Simulation summary

crystal	symmetry	case	functional	remark	result
AlRu	Pm-3m, cubic	under [110] uniaxial tensile stress	DFT (r2SCAN)	run without spin, though a magnetic state lies lower at the highest stress	stiffness of the softest long-wavelength acoustic wave (at 15% tensile strain) 36.9 GPa
NbLiO3	R3c, rhombohedral	LiNbO3 prototype, [2-1-10] compression, all other stresses zero	DFT (r2SCAN)	-	stiffness of the softest long-wavelength acoustic wave (at 14% compressive strain) 2.5 GPa
Al	Fm-3m, cubic	uniaxial deformation normal to the (100) planes, Poisson effect suppressed	DFT (r2SCAN)	-	stiffness of the softest long-wavelength acoustic wave (at 15% tensile strain) 12.3 GPa; stiffness of the softest long-wavelength acoustic wave (at 21% tensile strain) 2.8 GPa
MoSi2	I4/mmm, tetragonal	C11b-type, [101] tensile loading, transverse and shear stresses relaxed	DFT (r2SCAN)	-	stiffness of the softest long-wavelength acoustic wave (at 7.5% tensile strain) 121.6 GPa; stiffness of the softest long-wavelength acoustic wave (at 10% tensile strain) 94.0 GPa
ZnO	P63mc, hexagonal	B4 structure, fully relaxed (pure) shear in the (11-22)[-1-123] system	DFT (r2SCAN)	-	stiffness of the softest long-wavelength acoustic wave (at 21% shear strain) 7.5 GPa
WSi2	I4/mmm, tetragonal	C11b-type structure, uniaxially strained normal to (100), without Poisson contraction	DFT (r2SCAN)	past the first instability in r2SCAN	stiffness of the softest long-wavelength acoustic wave (at 18% tensile strain) 24.6 GPa
AlTi	P4/mmm, tetragonal	L10 structure, in tension along [001], other stresses relaxed	DFT (r2SCAN)	-	stiffness of the softest long-wavelength acoustic wave (at 12.5% tensile strain) 6.5 GPa; stiffness of the softest long-wavelength acoustic wave (at 17.5% tensile strain) 2.7 GPa
Mo	Im-3m, cubic	(110) biaxial tension, equal in-plane strains, zero out-of-plane normal stress	DFT (r2SCAN)	-	stiffness of the softest long-wavelength acoustic wave (at 8% biaxial strain) 31.1 GPa
Si	Fd-3m, cubic	uniaxial tension along [111] superimposed on a constant hydrostatic pressure of 4 GPa, other stress components relaxed, stress and strain relative to the hydrostatic state	DFT (r2SCAN)	-	stiffness of the softest long-wavelength acoustic wave (at 17.5% tensile strain) 27.4 GPa
Al2O3	R-3c	corundum-type structure, in compression along [2-1-10], other stresses relaxed	DFT (r2SCAN)	-	stiffness of the softest long-wavelength acoustic wave (at 12% compressive strain) 9.3 GPa
Cu	Fm-3m, cubic	(100) biaxial tension, equal in-plane strains, zero out-of-plane normal stress	DFT (r2SCAN)	-	stiffness of the softest long-wavelength acoustic wave (at 5% biaxial strain) 10.8 GPa
TiN	Fm-3m	in tension along [210], other stresses relaxed	DFT (r2SCAN)	-	stiffness of the softest long-wavelength acoustic wave (at 7.5% tensile strain) 129.1 GPa; stiffness of the softest long-wavelength acoustic wave (at 10% tensile strain) 88.6 GPa
C	P63/mmc, hexagonal	graphite-type, tensile axis ∥ [2-1-10], all other σij = 0	r2SCAN+rVV10	-	stiffness of the softest long-wavelength acoustic wave (at 22.5% tensile strain) 3.7 GPa
MgO	Fm-3m	in tension along [111], other stresses relaxed	DFT (r2SCAN)	past the first instability in r2SCAN	stiffness of the softest long-wavelength acoustic wave (at 17.5% tensile strain) -4.7 GPa; stiffness of the softest long-wavelength acoustic wave (at 20% tensile strain) -18.0 GPa; stiffness of the softest long-wavelength acoustic wave (at 22.5% tensile strain) -30.0 GPa; stiffness of the softest long-wavelength acoustic wave (at 35% tensile strain) -70.2 GPa
Ir	Fm-3m, cubic	uniaxial deformation normal to the (110) planes, Poisson effect suppressed	DFT (r2SCAN)	-	stiffness of the softest long-wavelength acoustic wave (at 6% tensile strain) 119.6 GPa; stiffness of the softest long-wavelength acoustic wave (at 9% tensile strain) 62.7 GPa
GaP	F-43m, cubic	under [100] uniaxial tensile stress	DFT (r2SCAN)	-	stiffness of the softest long-wavelength acoustic wave (at 30% tensile strain) 3.4 GPa
CoSi2	Fm-3m	fluorite-type structure, in compression along [100], other stresses relaxed	DFT (r2SCAN)	-	stiffness of the softest long-wavelength acoustic wave (at 12% compressive strain) 3.5 GPa
HfO2	P21/c	baddeleyite structure, axes a < b < c, β = 100°, in tension along [10-1], other stresses relaxed	DFT (r2SCAN)	-	stiffness of the softest long-wavelength acoustic wave (at 10% tensile strain) 27.6 GPa
Ge	Fd-3m, cubic	sheared along [1-10] on (110), cell otherwise free to relax	DFT (r2SCAN)	-	stiffness of the softest long-wavelength acoustic wave (at 24.5% shear strain) 7.6 GPa
AlN	P63mc, hexagonal	B4 structure, fully relaxed (pure) shear in the (10-10)[0001] system	DFT (r2SCAN)	past the first instability in r2SCAN	stiffness of the softest long-wavelength acoustic wave (at 28% shear strain) -4.4 GPa
Si3N4	P63/m, hexagonal	beta-Si3N4 lattice, one-dimensional strain perpendicular to the (10-10) planes, laterally clamped	DFT (r2SCAN)	-	stiffness of the softest long-wavelength acoustic wave (at 18% tensile strain) 68.4 GPa
SiC	P63mc	4H polytype, in shear on (11-20) along [0001], other stresses relaxed	DFT (r2SCAN)	past the first instability in r2SCAN	stiffness of the softest long-wavelength acoustic wave (at 35% shear strain) -6.5 GPa
SiO2	P3121, trigonal	α-quartz type, relaxed shear deformation along [2-1-10] on (01-11)	DFT (r2SCAN)	the indices depend on the axes' setting, which may be turned 180° about c from the usual one	stiffness of the softest long-wavelength acoustic wave (at 28% shear strain) 19.9 GPa
NiAl	Pm-3m	in uniaxial strain normal to (100), lateral lattice held	DFT (r2SCAN)	run without spin, though a magnetic state lies lower at the highest stress; past the first instability in r2SCAN	stiffness of the softest long-wavelength acoustic wave (at 21% tensile strain) 22.1 GPa; stiffness of the softest long-wavelength acoustic wave (at 24% tensile strain) 19.3 GPa; stiffness of the softest long-wavelength acoustic wave (at 27% tensile strain) 19.4 GPa; stiffness of the softest long-wavelength acoustic wave (at 30% tensile strain) 18.7 GPa; stiffness of the softest long-wavelength acoustic wave (at 48% tensile strain) -1.8 GPa